LDA run on wurtzite ZnO with Be on 16.7% of the cation sites, stress-free, one quasi-random Zn40Be8O48 cell (remark: not checked against measurements) finished: low-frequency dielectric constant for E ⊥ c, clamped cell = 8.84, εzz (static, z ∥ c) at constant strain = 9.64
ωB97M-V//ωB97X-D3(BJ) run on electron-impact ion-pair formation from gas-phase TaH3 giving TaH2⁺ and H⁻ (remark: not checked against measurements) finished: thermochemical threshold Eth(0 K) = 9.79 eV
rev-vdW-DF2 run on atomic H adsorbed on Ru(0001), with a quarter layer of O in hcp hollows (2×2), 0.99 adsorbates per nm² (remark: not checked against measurements) finished: adsorption energy (negative if bound) = -2.78 eV, ΔE_ads relative to ½ H2(g) = -0.35 eV
ωB97M-V without VV10//ωB97X-D3(BJ) run on gaseous HfI3, name: hafnium triiodide (remark: not checked against measurements) finished: mean electronic polarisability at zero frequency = 21.9 Å3
r²SCAN run on a-In–Ga–Zn–O with cation ratio In:Ga:Zn = 1:3:6, O atom (bonded to 1 Ga and 2 Zn; 3.07 Å from the defect) at interstitial H (charge -1; as a hydroxyl; nearest metals Ga at 2.3 Å, Zn at 2.4 Å, Zn at 2.5 Å, Zn at 2.6 Å and Zn at 2.6 Å) (remark: not checked against measurements; a learned potential made the glass; metals trap two of the electrons, and in HSE06 such forms are almost never as stable as charge +1; includes a lasting rearrangement of the glass; without the cell's charged background, about 0.2 eV higher per unit of positive charge; with the core hole its sign may differ) finished: O 1s XPS binding energy shift (initial-state approximation) referenced to the mean of all O sites in the defect-free film = -0.01 eV, initial-state O 1s core-level binding energy shift relative to the same atom in the defect-free structure = -0.17 eV
ωB97X-D3(BJ) run on insertion reaction MoOCl4 + SiH2 → MoO(SiH2Cl)Cl3 in the gas phase (remark: a species has a lower, rearranged form) finished: r(Mo···Cl) in the product (cleaved bond) = 3.56 Å, MBO of the broken Mo–Cl bond in the product = 0.06, distance between the newly bonded Mo and Si atoms in the product = 2.55 Å, Mayer's bond order for the new molybdenum-silicon bond in the reaction product = 0.83, distance between the newly bonded Si and Cl atoms in the product = 2.05 Å, Mayer's bond order for the new silicon-chlorine bond in the reaction product = 1.15
HSE06 on r2SCAN geometries run on 3C-SiC (F-43m) with Te on 3.12% of the Si sites (1.5×10²¹ cm⁻³), periodic array of neutral dopants, at the undoped r2SCAN lattice, site symmetry -43m, no spin-orbit coupling (remark: not checked against measurements) finished: calculated undoped band-gap energy Eg0 = 2.223 eV
PBE0-D3(BJ)//ωB97X-D3(BJ) run on gas-phase ion-pair formation e⁻ + MoCl3(PMe3) → MoCl3⁻ + PMe3⁺ + e⁻ (remark: not checked against measurements; a ground state's spin is unsure) finished: thermochemical threshold Eth(0 K) = 6.74 eV
B2GP-PLYP-D3(BJ)//ωB97X-D3(BJ) run on dissociative (e,2e) ionization of gas-phase Hf(NH3) to NH3⁺ and neutral Hf (remark: not checked against measurements; an atom's spin-orbit lowering may be too small) finished: thermochemical threshold Eth(0 K) = 10.65 eV
ωB97M-V/C-PCM//B3LYP-D4 run on Zr silicate Zr-O bond cleavage by HF (Zr(OH)3-OSi(OH)3 cluster, water as solvent), 3 additional explicit waters, etchant concentration 1 mol/L, via initial coordination of the entering group to the metal (remark: this method missed its lab check; includes the metal's uptake of water; the metal may hold too few waters; forms with a further bridge, which can be much lower, were left out) finished: G(reactant complex) − G(separated reactants) at 25 °C = -61.9 kJ/mol, Gibbs free energy of the first transition state (Zr-F bond formation) relative to the separated reactants at 25 °C = -31.6 kJ/mol, Gibbs free energy at 25 °C of intermediate Int1 (after the metal binds a new ligand other than water, before bond cleavage) referenced to the infinitely separated reactants = -111.7 kJ/mol, Gibbs free energy of TS2 (2 H transfers) relative to the separated reactants at 25 °C = -52.5 kJ/mol, G(INT2) − G(separated reactants) at 25 °C (bond intact, new non-aqua ligand on the metal) = -62.0 kJ/mol, Gibbs free energy of TS3 (Zr-O bond cleavage) relative to the separated reactants at 25 °C = -36.8 kJ/mol
r2SCAN+rVV10//rev-vdW-DF2 run on reaction CH3CH(O)CH2NC(a) → CH2CH(O)CH2NC(a) + H(a) on δ-Ni2Si(100), Ni termination, b < a < c axis convention (remark: the same calculation in rev-vdW-DF2 missed its lab check) finished: intrinsic activation energy of the surface step, from the adsorbed reactant = 1.04 eV
PBE0-D3(BJ)/SMD//B3LYP-D4 with no outer waters run on aqueous conversion of [Co(NH2OH)(H2O)5]²⁺ (octahedral, quartet, ligand bound by 1 O on N, protonated at amine N) to [Co(NH2OH)(H2O)5]²⁺ (octahedral, quartet, ligand bound by 1 amine N, protonated at O on N), ligand, in any protonation state: hydroxylamine (remark: not checked against measurements) finished: change in standard Gibbs free energy at 25 °C = -5.1 kJ/mol
ωB97M-V//ωB97X-D3(BJ) run on gaseous GaMe2(OtBu), name: (tert-butoxo)dimethylgallium (remark: not checked against measurements) finished: vertical ionization potential = 9.34 eV, AIE = 8.49 eV
LAK on r2SCAN geometries run on β-Ga2O3 (C2/m) with Nb on 4.17% of the Ga sites (1.6×10²¹ cm⁻³), periodic array of neutral dopants, site beside 6 O, at the undoped r2SCAN lattice, site symmetry m, no spin-orbit coupling (remark: not checked against measurements; dopant states pin the Fermi level, so the carrier count is an estimate) finished: mean energy of the second-lowest majority-spin Nb d level in the conduction band (above the valence band edge) = 4.85 eV, bottom of the second-lowest majority-spin Nb d level in the conduction band (above the valence band edge) = 4.71 eV, top of the second-lowest majority-spin Nb d level in the conduction band (above the valence band edge) = 4.87 eV, filling of the second-lowest majority-spin Nb d level in the conduction band = 0.0 %, share on Nb of the second-lowest majority-spin Nb d level in the conduction band = 77 %
rev-vdW-DF2//r2SCAN+rVV10 run on otherwise H-covered Si0.75Ge0.25(001)-2×1, strained to the lattice of Si (−1.0%), reaction Ge2H6(g) → GeH3* + GeH3* (dissociative adsorption) at the two atoms of one dimer (bare Ge and bare Ge), 2.36 nm² cell (remark: not checked against measurements; one random arrangement of the alloy; other bonds change too; the product isn't quite the equation's) finished: energy of reaction, from isolated reactants to product = -0.53 eV
detailed balance with unit sticking on rev-vdW-DF2 run on Al(CH3CH(CH2)CH3)3/Al3Sc(111) (Al/Sc-terminated) (remark: this method missed its lab check on binding energies) finished: lg(k_des/s⁻¹) at T = 200 °C = 2.6, lg(k_des/s⁻¹) at T = 300 °C = 5.4, lg(k_des/s⁻¹) at T = 400 °C = 7.4